O interstitial in a TiN(001)/amorphous Al2O3/TiN(001) stack, 2.1 Å into the electrode, measured from interface 1, 8.6×10¹³/cm² by LAK (remark: one site in one model; the defect moves or rebonds away from this site; includes a wider rearrangement of the stack; only its sign was checked against measurements) → electron barrier shift (positive for an increase in effective work function) -0.08 eV